DFT results

[PBE0-D3(BJ)/SMD//B3LYP-D4] the aqueous cleavage of the Sc-O bond of ScCl2(H2O)-OSc(OH)2(H2O) (a cluster model of Sc2O3) by OH⁻, 3 further explicit waters, etchant at 1 mol/L, hydrolysis (remark: this method missed its lab check; the change with temperature is unreliable; the metal has fewer neighbors than in many solids, so may react far more easily than its film; the metal may hold too few waters; ωB97M-V's barriers on metals are below measured ones; forms with a further bridge, which can be much lower, were left out): log10 k (Eyring, per bond, k in s⁻¹, 80 °C, 1 M etchant) = 6.2
[PBE0-D3(BJ)/SMD//B3LYP-D4] aqueous-phase Si–Si bond scission by water (aided by H3PO4) in the SiH2F-SiH3 cluster model of Si, 3 additional explicit H₂O, etchant at 1 mol L⁻¹, associative reaction path (remark: this method missed its lab check; the change with temperature is unreliable; the vibrations don't confirm a saddle): log10 k (Eyring, per bond, k in s⁻¹, 80 °C, 1 M etchant) = -3.7, log10 k (Eyring, per bond, k in s⁻¹, 160 °C, 1 M etchant) = -2.3
[LC-ωPBE-D3(BJ)/SMD//B3LYP-D4] Zr–N bond cleavage in ZrF3-NHZr(OH)3 (a cluster model of the oxidized zirconium nitride surface) by F⁻ in aqueous solution, microsolvated by 3 extra waters, 1 mol/L etchant, metal binds the entering ligand first (remark: this method missed its lab check; the change with temperature is unreliable; the metal has fewer neighbors than in many solids, so may react far more easily than its film; the metal may hold too few waters; ωB97M-V's barriers on metals are below measured ones; forms with a further bridge, which can be much lower, were left out): log10 k (Eyring, per bond, k in s⁻¹, 80 °C, 1 M etchant) = 0.7
[r²SCAN-D4/SMD//B3LYP-D4] the aqueous cleavage of the Si-O bond of Si-OH at a corner of the cube Si8O12, whose other corners bear H (a cluster model of SiO2) by HF, 3 further explicit waters, etchant at 1 mol/L, associative path (remark: this method missed its lab check; the change with temperature is unreliable): log10 k (Eyring, per bond, k in s⁻¹, 80 °C, 1 M etchant) = 3.4